{"formula": "LiSrBi", "sg": "Pnma, No. 62", "case": "Ba_Sr, 1 out of 8", "xc": "optB86b-vdW", "remark": "doubtful: it includes the strain energy of another functional's geometry", "substitution energy [eV]": 0.03}